Nb3Al2C (P4132), (110) surface | the study of adsorption in BEEF-vdW (on RPBE's structures) | BEEF-vdW ensemble uncertainty in the H adsorption energy 0.09 eV | BEEF-vdW ensemble uncertainty in the N adsorption energy 0.26 eV | BEEF-vdW ensemble uncertainty in the adsorption energy difference between H and N 0.28 eV
trigonal barium silicide (P-3m1), (01-11)-oriented surface | the study of adsorption in BEEF-vdW (on RPBE's structures) | BEEF-vdW ensemble uncertainty in the H adsorption energy 0.09 eV | BEEF-vdW ensemble spread in ΔE_ads(CO) 0.24 eV | BEEF-vdW ensemble uncertainty in the adsorption energy difference between H and CO 0.17 eV
HfTaB4 (P6/mmm), (10-12) surface | the study of adsorption in BEEF-vdW (on RPBE's structures) | BEEF-vdW ensemble uncertainty in the H adsorption energy 0.07 eV
Zr5CuSb3 (P6_3/mcm), (10-10)-oriented surface | the study of adsorption in BEEF-vdW (on RPBE's structures) | BEEF-vdW ensemble uncertainty in the H adsorption energy 0.07 eV
Fe5Ni7 (C2/m), (312) surface | the study of adsorption in BEEF-vdW (on RPBE's structures) | BEEF-vdW ensemble uncertainty in the H adsorption energy 0.06 eV | BEEF-vdW ensemble uncertainty in the S adsorption energy 0.15 eV | BEEF-vdW ensemble uncertainty in the adsorption energy difference between H and S 0.13 eV
Ti2Be2Ga (P4/mbm), (001)-oriented surface, slab: large | the study of adsorption in BEEF-vdW (on RPBE's structures) | BEEF-vdW ensemble uncertainty in the H adsorption energy 0.08 eV | BEEF-vdW ensemble spread in ΔE_ads(CO) 0.30 eV | BEEF-vdW ensemble uncertainty in the adsorption energy difference between H and CO 0.27 eV
Fe3CoAl4 (P4/mmm), (104) surface | the study of adsorption in BEEF-vdW (on RPBE's structures) | BEEF-vdW ensemble uncertainty in the H adsorption energy 0.06 eV | BEEF-vdW ensemble uncertainty in the N adsorption energy 0.25 eV | BEEF-vdW ensemble uncertainty in the adsorption energy difference between H and N 0.22 eV
TiTaC2 (R-3m), (10-14)-oriented surface | the study of adsorption in BEEF-vdW (on RPBE's structures) | BEEF-vdW ensemble uncertainty in the H adsorption energy 0.10 eV | BEEF-vdW ensemble spread in ΔE_ads(OH) 0.31 eV | BEEF-vdW ensemble uncertainty in the adsorption energy difference between H and OH 0.35 eV